Relaxed structures from a DFT study of these cases:
- interstitial Cl in RhSi (P213)
- Cl on Si's site in RhSi (P213)
- off-center Cl on Rh's site in RhSi (P213)

They can include metastable forms and reference structures, such as a clean host or a free molecule. Learned potentials proposed many of the starting structures, and made any amorphous part.

A periodic cell (ClRh108Si108), relaxed in r2SCAN:
217
Lattice="14.0495 0 0 0 14.0495 0 0 0 14.0495" pbc="T T T"
Rh 0.71 0.721 0.7
Rh 5.315 0.727 0.668
Rh 10.103 0.77 0.701
Si 1.578 3.101 0.713
Si 6.299 3.082 0.748
Si 10.97 3.135 0.708
Rh 0.713 5.42 0.701
Rh 5.407 5.392 0.73
Rh 10.087 5.415 0.705
Si 1.598 7.762 0.726
Si 6.276 7.751 0.732
Si 10.97 7.766 0.736
Rh 0.709 10.082 0.701
Rh 5.38 10.07 0.71
Rh 10.088 10.083 0.714
Si 1.572 12.438 0.704
Si 6.22 12.4 0.707
Si 10.958 12.462 0.747
Si 7.591 0.593 1.234
Si 3.018 0.746 1.579
Si 12.473 0.725 1.573
Rh 3.908 3.106 1.56
Rh 8.627 3.135 1.626
Rh 13.342 3.073 1.612
Si 3.068 5.444 1.593
Si 7.755 5.418 1.608
Si 12.469 5.453 1.585
Rh 3.954 7.738 1.607
Rh 8.643 7.74 1.62
Rh 13.333 7.755 1.613
Si 3.057 10.083 1.576
Si 7.748 10.079 1.584
Si 12.453 10.096 1.59
Rh 3.9 12.396 1.552
Rh 8.613 12.379 1.585
Rh 13.325 12.416 1.61
Si 10.498 1.789 2.949
Si 0.747 1.603 3.048
Si 5.198 1.611 2.993
Rh 1.617 4.007 3.04
Rh 1.621 8.645 3.048
Rh 6.286 8.627 3.039
Si 10.17 10.917 3.03
Rh 6.181 13.239 2.987
Rh 1.61 13.309 3.047
Rh 6.273 3.905 3.083
Rh 11.063 4.058 3.053
Si 0.741 6.301 3.08
Si 5.412 6.288 3.058
Si 10.101 6.317 3.082
Rh 10.995 8.636 3.061
Si 5.368 10.922 3.077
Si 0.73 10.953 3.072
Rh 11.073 13.3 3.104
Rh 8.569 0.767 3.196
Rh 2.969 1.676 3.944
Si 3.933 3.939 3.941
Si 8.617 3.986 3.932
Si 3.936 8.61 3.937
Si 8.627 8.606 3.943
Si 13.325 8.628 3.94
Si 3.876 13.206 3.861
Rh 12.543 1.642 3.985
Si 13.36 3.984 3.951
Rh 3.06 6.315 3.965
Rh 7.726 6.321 3.963
Rh 12.458 6.335 3.973
Rh 7.697 10.908 3.975
Rh 3.036 10.957 3.957
Rh 12.449 10.974 3.971
Si 13.355 13.287 3.96
Si 8.914 12.831 4.08
Cl 7.208 1.268 4.916
Rh 5.127 0.503 5.272
Rh 0.741 0.692 5.425
Si 1.621 3.1 5.431
Si 11.012 3.126 5.414
Si 6.421 3.388 5.415
Rh 0.739 5.417 5.415
Rh 5.385 5.477 5.399
Rh 10.123 5.453 5.392
Si 1.609 7.767 5.427
Si 6.289 7.779 5.43
Si 10.988 7.779 5.43
Rh 5.385 10.048 5.402
Rh 0.72 10.07 5.405
Rh 10.095 10.079 5.398
Si 1.612 12.42 5.445
Si 6.227 12.367 5.433
Rh 10.272 0.756 5.504
Si 11.062 12.416 5.494
Si 3.021 0.751 6.307
Rh 4.068 3.025 6.282
Rh 13.369 3.079 6.319
Rh 8.764 3.189 6.342
Si 3.092 5.427 6.286
Si 12.474 5.442 6.287
Si 7.804 5.483 6.315
Rh 3.95 7.755 6.322
Rh 8.657 7.759 6.316
Rh 13.34 7.752 6.314
Si 3.056 10.076 6.295
Si 7.748 10.053 6.312
Si 12.459 10.093 6.299
Rh 13.358 12.409 6.337
Si 12.534 0.751 6.352
Rh 3.932 12.327 6.382
Rh 8.68 12.353 6.362
Si 8.258 0.598 6.699
Rh 1.667 3.967 7.727
Rh 6.317 13.339 7.719
Si 0.759 1.608 7.772
Si 5.417 1.57 7.761
Si 10.222 1.7 7.812
Rh 6.321 3.99 7.751
Rh 11.055 4.02 7.773
Si 0.751 6.29 7.772
Si 5.42 6.302 7.782
Si 10.124 6.303 7.777
Rh 1.618 8.642 7.759
Rh 6.299 8.64 7.763
Rh 10.994 8.65 7.753
Si 5.415 10.948 7.783
Si 10.129 10.943 7.792
Si 0.745 10.951 7.782
Rh 1.624 13.323 7.768
Rh 11.011 13.303 7.793
Rh 3.068 1.63 8.643
Si 3.968 3.943 8.607
Si 13.349 3.958 8.637
Si 3.935 8.624 8.641
Si 8.632 8.626 8.643
Si 13.318 8.627 8.635
Si 3.939 13.299 8.628
Rh 7.755 1.644 8.677
Rh 12.474 1.629 8.673
Si 8.645 3.981 8.655
Rh 3.067 6.304 8.652
Rh 7.749 6.321 8.66
Rh 12.446 6.325 8.664
Rh 3.041 10.966 8.687
Rh 7.727 10.985 8.671
Rh 12.435 10.979 8.665
Si 13.324 13.299 8.654
Si 8.65 13.236 8.753
Rh 0.727 0.72 10.091
Rh 5.398 0.708 10.075
Rh 10.099 0.739 10.088
Si 1.61 3.085 10.101
Si 6.281 3.095 10.108
Si 10.995 3.112 10.116
Rh 0.728 5.401 10.08
Rh 5.403 5.404 10.083
Rh 10.094 5.424 10.095
Si 1.603 7.761 10.11
Si 6.284 7.761 10.119
Si 10.974 7.77 10.115
Rh 0.709 10.079 10.101
Rh 5.404 10.08 10.094
Rh 10.081 10.08 10.097
Si 1.599 12.44 10.112
Si 6.274 12.447 10.111
Si 10.979 12.439 10.133
Si 3.078 0.738 10.959
Si 7.767 0.738 10.961
Si 12.457 0.744 10.981
Rh 3.964 3.064 10.973
Rh 8.663 3.082 10.977
Rh 13.344 3.069 10.995
Si 3.085 5.425 10.963
Si 7.766 5.431 10.974
Si 12.461 5.433 10.97
Rh 3.967 7.739 10.988
Rh 8.649 7.745 11.001
Rh 13.332 7.747 10.996
Si 3.08 10.091 10.973
Si 7.758 10.09 10.981
Si 12.448 10.103 10.979
Rh 3.965 12.427 10.988
Rh 8.65 12.413 11.02
Rh 13.324 12.428 10.999
Si 0.735 1.606 12.434
Si 5.391 1.615 12.408
Si 10.121 1.623 12.435
Rh 1.621 3.976 12.413
Rh 6.3 3.974 12.415
Rh 10.995 3.984 12.419
Si 0.741 6.29 12.441
Si 5.419 6.282 12.448
Si 10.107 6.3 12.45
Rh 1.62 8.638 12.423
Rh 6.298 8.642 12.428
Rh 10.989 8.654 12.432
Si 0.73 10.961 12.441
Si 5.411 10.96 12.438
Rh 1.609 13.325 12.414
Rh 6.302 13.339 12.423
Rh 10.985 13.34 12.44
Si 10.109 10.961 12.453
Rh 3.036 1.631 13.302
Rh 12.426 1.636 13.326
Rh 7.737 1.66 13.257
Si 3.941 3.956 13.281
Si 8.62 3.975 13.299
Si 13.313 3.957 13.303
Rh 3.068 6.304 13.322
Rh 7.733 6.312 13.331
Rh 12.424 6.316 13.326
Si 3.938 8.618 13.299
Si 8.62 8.623 13.314
Si 13.306 8.629 13.305
Rh 3.047 10.969 13.305
Rh 7.725 10.976 13.328
Rh 12.417 10.993 13.331
Si 3.913 13.301 13.276
Si 8.644 13.286 13.304
Si 13.307 13.307 13.305
